Np2AuI8 [P-1, #2]; r2SCAN+rVV10; heat of formation: -0.99 eV per atom
SrCaCu2Sb2 [P-3m1]; DFT (r2SCAN); heat of formation: -0.81 eV per atom
Ru3PdAl4 [Pmmm]; DFT (r2SCAN); heat of formation: -0.83 eV per atom
Fe4HoBaO7 [P1, #1]; r2SCAN+U; heat of formation: -2.24 eV per atom
InCo4Sc [F-43m, #216]; DFT (r2SCAN); heat of formation: -0.18 eV per atom
Zn16AgLa2 [R3m, #160]; DFT (r2SCAN); heat of formation: -0.29 eV per atom
RuCu3Tl2F12 [C2/m, #12]; r2SCAN+U; heat of formation: -1.96 eV per atom
Pa4Na3RbO12 [Im-3, #204]; DFT (r2SCAN); heat of formation: -3.31 eV per atom
La5Ga4Al [P4/mmm]; DFT (r2SCAN); heat of formation: -0.57 eV per atom
molybdenum trifluoride [Pm-3m, #221]; r2SCAN+U; heat of formation: -2.77 eV per atom
AlNi3Y4 [Pmm2, #25]; DFT (r2SCAN); heat of formation: -0.36 eV per atom
CrTa4 [I4/m, #87]; DFT (r2SCAN); heat of formation: 0.06 eV per atom
Ga4AgNi3La2 [P-4m2, #115]; DFT (r2SCAN); heat of formation: -0.51 eV per atom
Ga8Pt2Ni3 [Cmmm, #65]; DFT (r2SCAN); heat of formation: -0.46 eV per atom
C2H5K2NO5S2 [P21/c]; r2SCAN+rVV10; heat of formation: -1.07 eV per atom
TiPdPt [Pnma]; DFT (r2SCAN); heat of formation: -0.84 eV per atom
C16H18ClNO2 [P2_1, #4]; r2SCAN+rVV10; heat of formation: -0.20 eV per atom
Ga3La4 [R-3m, #166]; DFT (r2SCAN); heat of formation: -0.50 eV per atom
Au2ZnSn2 [P21/m]; DFT (r2SCAN); heat of formation: -0.07 eV per atom
PtNi3Y4 [Pm, #6]; DFT (r2SCAN); heat of formation: -0.62 eV per atom
C24H20I2N4O10 [P-1]; r2SCAN+rVV10; heat of formation: -0.25 eV per atom
SnZrLa [P4/nmm, #129]; DFT (r2SCAN); heat of formation: -0.67 eV per atom
Na2InGaTe4 [I-4]; r2SCAN+rVV10; heat of formation: -0.69 eV per atom
Mn2Na10O9 [P-1, #2]; r2SCAN+U; heat of formation: -1.63 eV per atom